Simulation summary

Calculations on a surface Zn atom (bonded to 5 O; 1.1 Å below the surface's top heavy atom; one of 6 alike) of hydroxylated wurtzite ZnO(0001), with 5.6 bridging OH per nm² with PBEsol ΔSCF on r2SCAN+rVV10 geometries (remark: the slab has an unscreened polarization field; its calibration, in a metal, may not carry over) yield a Zn 2p3/2 core ionization energy (vacuum-level reference, calibrated using one measured peak) of 1024.43 eV.

Calculations on a surface Zn atom (bonded to 3 O, and to N of the adsorbate; 1.6 Å below the adsorbate-free surface's top heavy atom) beside intact adsorbed NH3 on InGaZnO₄ (amorphous, bare surface) (coverage 0.86 per nm²) with r2SCAN ΔSCF on r2SCAN+rVV10 geometries (remark: its lab check passed, but had no case like this; one small patch, and a learned potential made the glass; its calibration, in a metal, may not carry over) yield a Zn 2p3/2 binding energy (referenced to the vacuum level of the adsorbate-free surface, calibrated to one measured line) of 1027.52 eV.

With r2SCAN ΔSCF on r2SCAN+rVV10 geometries, we obtain for zinc-blende ZnS(110), with one H2S for each top Zn, a third of them split into SH and H (remark: its lab check passed, but had no case like this; the surface is metastable, as it has a lower form; its calibration, in a metal, may not carry over) an interior Zn 2p3/2 BE (depth ≈ 6 Å, vs. E_vac, one-point calibration to experiment) of 1026.57 eV.